First-principles data

* W(110) (clean) vs. a-SiO₂ (4.1 OH nm⁻²), initial uptake of (diisopropylamino)silane with no inhibitor, under 10 Pa of precursor: transition-state theory on r²SCAN+rVV10 (no better than guessing on published processes) (remark: this method missed its lab check on sticking probabilities; first steps on ideal surfaces, not a film's selectivity; one patch of a glass that a learned potential made; the reference surface relaxed to a lower form; the slab has a lower form; this approach missed its lab check on selectivity; uptake on W(110) may be too high) log10 of the uptake rate ratio of W(110) to SiO₂ at 150 °C 0.0, log10 of the uptake rate ratio of W(110) to SiO₂ at 250 °C 0.4, log10 of the uptake rate ratio of W(110) to SiO₂ at 350 °C 1.2